Simulation summary

Task: estimate the r2SCAN+rVV10 result for LaI2F in R3m.
Answer: electron density of states mass 1.6 m_e, effective density of conduction states at 300 K 5.2e+19 per cm³, distance to the next conduction band 0.41 eV, hole mass 1.4 m_e, hole density of states mass 2.7 m_e and effective density of valence states at 300 K 1.1e+20 per cm³

Q: What does r2SCAN+rVV10 give for Pb2CaBr6 in R-3m?
A: The electron density of states mass is 0.63 m_e, the effective density of conduction states at 300 K is 1.3e+19 per cm³, the distance to the next conduction band is 0.13 eV, the hole mass is 2.7 m_e, the hole density of states mass is 3.7 m_e and the effective density of valence states at 300 K is 1.8e+20 per cm³.

Q: What does r²SCAN give for Na3Np2TcN6 in C2/m?
A: The electron density of states mass is 2.5 m_e, the effective density of conduction states at 300 K is 9.7e+19 per cm³, the distance to the next conduction band of its spin is 0.28 eV, the hole mass is 0.47 m_e, the hole density of states mass is 6.3 m_e and the effective density of valence states at 300 K is 4e+20 per cm³.

Q: What does r²SCAN give for ScMg2PN4 in Pmn21?
A: The electron density of states mass is 1.7 m_e, the effective density of conduction states at 300 K is 5.7e+19 per cm³, the distance to the next conduction band is 0.41 eV, the hole mass is 3.5 m_e, the hole density of states mass is 5.1 m_e and the effective density of valence states at 300 K is 2.9e+20 per cm³.

Q: What does r2SCAN+U give for NiTeO2 in P1?
A: The electron density of states mass is 6.4 m_e, the effective density of conduction states at 300 K is 4.1e+20 per cm³, the distance to the next conduction band of its spin is 0.17 eV, the hole mass is 2.1 m_e, the hole density of states mass is 2.3 m_e and the effective density of valence states at 300 K is 8.8e+19 per cm³.

Q: What does r²SCAN give for CsCuH2F8 in C2/m?
A: The electron density of states mass is 8.7 m_e, the effective density of conduction states at 300 K is 6.4e+20 per cm³, the distance to the next conduction band is 0.12 eV, the hole mass is 8.5 m_e, the hole density of states mass is 13 m_e and the effective density of valence states at 300 K is 1.2e+21 per cm³.

Q: What does r²SCAN give for Cu3(AsO4)2 (copper(II) orthoarsenate) in P-1?
A: The electron density of states mass is 6.4 m_e, the effective density of conduction states at 300 K is 4.1e+20 per cm³, the distance to the next conduction band of its spin is 0.00 eV, the hole mass is 5.0 m_e, the hole density of states mass is 9.6 m_e and the effective density of valence states at 300 K is 7.4e+20 per cm³.

Task: estimate the r2SCAN+rVV10 result for Al2GaRbBr8 in R-3.
Answer: electron density of states mass 0.55 m_e, effective density of conduction states at 300 K 1e+19 per cm³, distance to the next conduction band 0.46 eV, hole mass 3.3 m_e, hole density of states mass 8.7 m_e and effective density of valence states at 300 K 6.4e+20 per cm³

Task: estimate the r2SCAN+rVV10 result for C11H16Cu3N6OS3 in P-1.
Answer: electron density of states mass 14 m_e, effective density of conduction states at 300 K 1.3e+21 per cm³, distance to the next conduction band of its spin 0.37 eV, hole mass 2.9 m_e, hole mass within layers 1.9 m_e and hole density of states mass 6.6 m_e

Q: What does r2SCAN+rVV10 give for LaAgTe2 in P2/m?
A: The electron density of states mass is 0.44 m_e, the effective density of conduction states at 300 K is 7.3e+18 per cm³, the distance to the next conduction band is 0.51 eV, the hole mass is 0.87 m_e, the hole density of states mass is 1.5 m_e and the effective density of valence states at 300 K is 4.6e+19 per cm³.

Task: estimate the r²SCAN result for AgInSiS4 in I-4.
Answer: electron density of states mass 0.29 m_e, effective density of conduction states at 300 K 3.9e+18 per cm³, distance to the next conduction band 1.50 eV, hole mass 1.3 m_e, hole density of states mass 2.5 m_e and effective density of valence states at 300 K 1e+20 per cm³

Task: estimate the r²SCAN result for Cs2FeCr(CN)6 in Fm-3m.
Answer: electron density of states mass 7.8 m_e, effective density of conduction states at 300 K 5.5e+20 per cm³, distance to the next conduction band of its spin 0.00 eV, distance to the conduction bottom of the other spin 1.09 eV, hole mass 3.4 m_e and hole density of states mass 3.6 m_e

Task: estimate the r2SCAN+U result for GaFeSr2O5 in Cmc21.
Answer: electron density of states mass 5.7 m_e, effective density of conduction states at 300 K 3.4e+20 per cm³, distance to the next conduction band of its spin 0.00 eV, hole mass 4.8 m_e, hole density of states mass 6.5 m_e and effective density of valence states at 300 K 4.2e+20 per cm³

Task: estimate the r²SCAN result for InPb4Sb3O13 in R3m.
Answer: electron density of states mass 0.31 m_e, effective density of conduction states at 300 K 4.4e+18 per cm³, distance to the next conduction band 1.32 eV, hole mass 5.8 m_e, hole density of states mass 14 m_e and effective density of valence states at 300 K 1.3e+21 per cm³

Task: estimate the r2SCAN+rVV10 result for BeCeRbSe3 in P21/m.
Answer: electron density of states mass 16 m_e, effective density of conduction states at 300 K 1.6e+21 per cm³, distance to the next conduction band of its spin 0.00 eV, distance to the conduction bottom of the other spin 0.19 eV, hole mass 44 m_e and hole density of states mass 17 m_e

Task: estimate the r²SCAN result for Ir2Eu3H12 in P-3m1.
Answer: electron density of states mass 1.9 m_e, effective density of conduction states at 300 K 6.4e+19 per cm³, distance to the next conduction band of its spin 0.56 eV, distance to the conduction bottom of the other spin 0.26 eV, hole density of states mass 49 m_e and effective density of valence states at 300 K 8.6e+21 per cm³